First-principles data

With r2SCAN, we obtain for Cr8Al (I4/mmm) (-1% uniaxial strain along [001]) a mean ε_trans of 0.226 %.

Calculations on Ru5Pt4 (#139) (+1% uniaxial strain along [110]) with r2SCAN yield a mean ε_trans of -0.292 %.

Calculations on Mg4ZnHgAs4 (#156) (-4.5% uniaxial strain along [0001]) with HSE06 yield a mean ε_trans of 1.035 %.

With PBEsol, we obtain for La2Ni3ZnSb4 (#115) (-1% uniaxial strain along [110]) a mean ε_trans of 0.367 %.

With r2SCAN, we obtain for Ni12AlSi3 (#123) (+4.5% uniaxial strain along [001]) a mean ε_trans of -1.389 %.

With r2SCAN, we obtain for ScAg2O4 (I41/a) (-1.5% uniaxial strain along [001]) a mean ε_trans of 0.471 %.

With PBEsol, we obtain for Cs3Cl2Br (#187) (+0.8% uniaxial strain along [0001]) a mean ε_trans of -0.270 %.

With r2SCAN, we obtain for Au2SnSb (#123) (+1.6% uniaxial strain along [110]) a mean ε_trans of -0.297 %.

Calculations on BaLuCuFeO5 (P4mm) (-0.75% uniaxial strain along [110]) with r2SCAN (remark: not the ground state) yield a mean ε_trans of 0.290 %.

Calculations on 1T-HfS2 (P-3m1) (+2% uniaxial strain along [0001]) with HSE06+D3 yield a mean ε_trans of -0.041 %.

With HSE06, we obtain for CsRb2RhO4 (#119) (-2% uniaxial strain along [001]) a mean ε_trans of 0.340 %.

Calculations on Rb2VBr5 (#107) (-1.6% uniaxial strain along [001]) with r2SCAN yield a mean ε_trans of 0.618 %.

Calculations on Fe2Co9Pd (P3m1) (-1% uniaxial strain along [0001]) with PBEsol yield a mean ε_trans of 0.205 %.

Calculations on Ti5RuFe4 (P4/mmm) (+2.4% uniaxial strain along [110]) with r2SCAN yield a mean ε_trans of -0.655 %.

Calculations on ZrNbSi2Bi2 (#99) (+2.4% uniaxial strain along [001]) with r2SCAN yield a mean ε_trans of -0.652 %.

Calculations on Nb3Mn5Co3Zn (#156) (-1.5% uniaxial strain along [0001]) with PBEsol yield a mean ε_trans of 0.470 %.

With PBEsol, we obtain for Fe2Rh8Zn2SnPb3 (I4/mmm) (+1.6% uniaxial strain along [001]) a mean ε_trans of -0.651 %.

With r2SCAN, we obtain for SrCoPdO6 (#162) (+2% uniaxial strain along [0001]) a mean ε_trans of -0.457 %.

Calculations on ZrCr6Ge6 (#191) (-1.5% uniaxial strain along [0001]) with r2SCAN yield a mean ε_trans of 0.327 %.

With r2SCAN, we obtain for Ag2FeCuP2O8 (P-4) (+3% uniaxial strain along [001]) a mean ε_trans of -0.698 %.

Calculations on IrRh6In (#123) (-1.5% uniaxial strain along [001]) with r2SCAN yield a mean ε_trans of 0.491 %.

Calculations on Hf6NiGa2 (#189) (-1.5% uniaxial strain along [0001]) with r2SCAN yield a mean ε_trans of 0.390 %.

With r2SCAN, we obtain for Ba3ZnSe4 (R-3c) (+1.6% uniaxial strain along [0001]) a mean ε_trans of -0.311 %.

Calculations on Mn2FePtPd2 (#99) (-1.5% uniaxial strain along [110]) with r2SCAN (remark: not the ground state) yield a mean ε_trans of 0.581 %.

With HSE06+D3, we obtain for AlSCl (#160) (-0.8% uniaxial strain along [11-20]) a mean ε_trans of 0.175 %.

Calculations on wurtzite CdS (#186) (+1% uniaxial strain along [1-100]) with HSE06 yield a mean ε_trans of -0.354 %.

Calculations on PuGa (#139) (+1.5% uniaxial strain along [110]) with PBEsol yield a mean ε_trans of -0.395 %.

With r2SCAN+D3(BJ), we obtain for Pt5Se6Te4 (P-3m1) (-0.75% uniaxial strain along [1-100]) a mean ε_trans of 0.435 %.

Calculations on TiNb2Mn3 (P4/mmm) (+3.6% uniaxial strain along [001]) with r2SCAN yield a mean ε_trans of -0.687 %.

Calculations on Ti4Ru2NiAl9 (#99) (+3% uniaxial strain along [001]) with r2SCAN yield a mean ε_trans of -0.980 %.

With r2SCAN, we obtain for Pd2BiTe (#187) (-2.4% uniaxial strain along [1-100]) a mean ε_trans of 0.974 %.

Calculations on Hf2Ni4ZnGa (#164) (-1.6% uniaxial strain along [1-100]) with r2SCAN yield a mean ε_trans of 0.563 %.